| Formula | expt. | Theory | Remark | Result |
|---|---|---|---|---|
| Ni(001)/baddeleyite-type ZrO2(−111) interface | Ni on ZrO2 (cubic): Schottky barrier for electrons 2.04 eV (single crystal, (001) face, yttria-stabilised, about 0.5 monolayer Al at interface, from gap 5.80 eV minus hole barrier, XPS) | r2SCAN+rVV10 with HSE06 band edges | - | electron barrier 1.79 eV |
| Ni(001) on Y2O3(110) (bixbyite structure) | - | r2SCAN+rVV10 with HSE06 band edges | - | electron barrier 2.26 eV |
| Au(110) (Fm-3m) on an AlInP2(100) (P-4m2) [zincblende (110)] substrate | - | r2SCAN+rVV10 with HSE06 band edges | this method failed a lab check: a barrier's change between two metals on one substrate | electron barrier 1.08 eV; hole barrier 1.11 eV |
| Mo3B2(201) (P4/mbm) on a BAs(110) (F-43m) substrate | - | r2SCAN+rVV10 with HSE06 band edges | this method failed a lab check: a barrier's change between two metals on one substrate | electron barrier 1.01 eV; hole barrier 0.744 eV |
| Ni2B(211) (I4/mcm) on a ZnS(110) (F-43m) substrate | - | r2SCAN+rVV10 with HSE06 band edges | this method failed a lab check: a barrier's change between two metals on one substrate | electron barrier 1.41 eV; hole barrier 2.00 eV |
| Fm-3m TiN(100) on P42/mnm ZnF2(100) | - | r2SCAN+rVV10 with HSE06 band edges | this method failed a lab check: a barrier's change between two metals on one substrate | electron barrier 0.215 eV; hole barrier 5.94 eV |
| Ta(110)/Ta2O5(110) interface | Ta on Ta2O5: Schottky barrier for electrons 1.5 eV (passive or anodic film on its parent metal, in electrolyte, internal photoemission) | r2SCAN+rVV10 with HSE06 band edges | - | electron barrier 0.669 eV |
| TaS2 contact to monolayer SnS | - | r2SCAN+rVV10 with HSE06 band edges | this method failed a lab check: a barrier's change between two contacts, against spectra | electron barrier 1.90 eV; hole barrier 0.238 eV |